1. hexagonal GaN, As on the N site complexed with the Ga vacancy, total magnetic moment 1 μB for q = -2 and 0 μB for q = -3: HISS (remark: such barriers missed their lab check, and real ones can be far lower) classical electron capture barrier at charge -2 from the configuration coordinate diagram 0.02 eV, nonradiative electron capture barrier in the Marcus approximation, charge state -2 before capture 0.02 eV